Computed values

| crystal | system | theory | remark | activation barrier (from the adsorbed state) [eV] |
|---|---|---|---|---|
| α-cristobalite SiO2(101) with 4.9 single silanols per nm² | etch step (*O)3Si(CH3) + H2O(g) → (*O)2Si(CH3)(OH) + *OH (H2O breaking the Si-O back bond), 1.63 nm² cell | HSE06-D3(BJ)//r²SCAN+rVV10 with a CCSD(T) cluster correction | r2SCAN+rVV10 missed its lab check on barriers | 2.38 |